First-principles data

## H-terminated Si(111) (one H per surface Si atom), etch step (*Si)GeHCl2 + H2O(g) → *SiH + GeHCl2(OH)(g) (H2O breaking the last Ge-Si back bond), 1.15 nm² cell
transition-state theory on HSE06-D3(BJ)//r²SCAN+rVV10 results
remark: r2SCAN+rVV10 missed its lab check on barriers
decadic logarithm of the barrier-crossing frequency per vacant site in s⁻¹ from the gas at 1 Torr and 25 °C: -28.8
decadic logarithm of the barrier-crossing frequency per vacant site in s⁻¹ from the gas at 1 Torr and 250 °C: -15.5
decadic logarithm of the barrier-crossing frequency per vacant site in s⁻¹ from the gas at 1 Torr and 600 °C: -8.3
log₁₀ of the surface reaction rate constant k (s⁻¹) from the adsorbed state at 25 °C: -23.3
log₁₀ of the surface reaction rate constant k (s⁻¹) from the adsorbed state at 250 °C: -8.8

## low-cristobalite SiO$_{2}$(101) with 4.9 single silanol groups per square nanometre, reaction O-Hf(C5H5)(NMe2)(OH)* + H2O → O-Hf(C5H5)(OH)2* + HNMe2 (co-reactant's ligand exchange; following O-H* + HfCp(NMe2)3 → O-Hf(C5H5)(NMe2)2* + HNMe2 and then O-Hf(C5H5)(NMe2)2* + H2O → O-Hf(C5H5)(NMe2)(OH)* + HNMe2; the grafted Hf is bonded to one O of the surface), 1.63 nm² cell
transition-state theory on rev-vdW-DF2//r²SCAN+rVV10 results
remark: r2SCAN+rVV10 missed its lab check on barriers
log10 of the number of barrier crossings per second per free site from the gas at 1 Torr, 100 °C: 5.0
log10 of the number of barrier crossings per second per free site from the gas at 1 Torr, 200 °C: 4.0
log10 of the number of barrier crossings per second per free site from the gas at 1 Torr, 300 °C: 3.3
log10 of the number of barrier crossings per second per free site from the gas at 1 Torr, 400 °C: 2.9
log10 k (s⁻¹) for barrier crossing from the adsorbed state, 100 °C: 7.7
log10 k (s⁻¹) for barrier crossing from the adsorbed state, 200 °C: 8.4

## otherwise H-passivated Si(110) surface, reaction Ge2H6(g) → GeH3* + GeH3* (dissociative adsorption) at two bonded surface atoms (bare Ge and bare Ge), 1.25 nm² cell
transition-state theory on HSE06-D3(BJ)//r²SCAN+rVV10 results
remark: r2SCAN+rVV10 missed its lab check on barriers
log10 of the number of barrier crossings per second per free site from the gas at 1 Torr, 400 °C: 0.4
log10 of the number of barrier crossings per second per free site from the gas at 1 Torr, 600 °C: 0.7
log10 of the number of barrier crossings per second per free site from the gas at 1 Torr, 800 °C: 1.0
log10 of the number of barrier crossings per second per free site from the gas at 1 Torr, 1000 °C: 1.2
log10 k (s⁻¹) for barrier crossing from the adsorbed state, 400 °C: 7.2
log10 k (s⁻¹) for barrier crossing from the adsorbed state, 600 °C: 8.4